Simulation summary

When a tin self-interstitial in orthorhombic strontium tin oxide (Sr2SnO4) (space group Cmce) is calculated with HSE (remark: further charges may be stable), the (4+/2+) CTL above the VBM is 2.45 eV, the (4+/2+) CTL below the CBM is 2.15 eV, the (2+/0) CTL above the VBM is 3.51 eV and the (2+/0) CTL below the CBM is 1.10 eV.
We ran r2SCAN+rVV10 on a neutral S vacancy in C2H8BiGeNS4 (space group P21) (site 2a at 0.07 0.54 0.28, S-rich) and found that its energy of formation is 1.64 eV.
When the (001) surface of EuSn (space group Cmcm) (ending in half a plane of EuSn over EuSn) is calculated with r²SCAN, the displacement of surface europium atoms away from the middle of the slab is -0.06 angstrom and the displacement of surface tin atoms away from the middle of the slab is 0.02 angstrom.
We ran r²SCAN on V at infinite dilution in CsCl-type FeCo (remark: it replaces Fe) and found that its enthalpy of solution at saturation is 0.26 eV and its volume change ΔV is 0.6 Å³ per solute atom.